In experiments on MgSnO3 (phase not stated), the thermal conductivity is 0.0761 W/(cm K) (317.3 K, bulk density 5.18 g/cm3, water absorption 0.26%). ilmenite magnesium metastannate (temperature: 300) was studied in Boltzmann equation in the hybrid HSE06, where its mean lattice thermal conductivity in HSE06 at 300 K equals 13.1 W/(m K), its lattice thermal conductivity in its worst direction at 300 K by the Boltzmann equation in HSE06 equals 12.43 W/(m K), its ratio of the best direction's lattice thermal conductivity to the worst's at 300 K by the Boltzmann equation in HSE06 equals 1.08, its mean width of the phonons, as a share of their frequency, at 300 K by the Boltzmann equation in HSE06 equals 1.35 % and its share of the lattice thermal conductivity that is tunnelling between modes at 300 K by the Boltzmann equation in HSE06 equals 2.28 %.